According to HISS, AsBa3H3Mg3N2 (No. 146) has an electron effective mass m* of 0.51 mₑ. According to r²SCAN, PRb3Se4 (No. 217) has an electron effective mass m* of 0.78 mₑ. According to r2SCAN-L, C3F3LaO9Y2 (No. 38) (remark: doubtful) has an electron effective mass m* of 7.28 mₑ. At the GGA-PBEsol level, Na2S3ScSeY (No. 6) (remark: doubtful) shows an electron effective mass m* of 0.61 mₑ.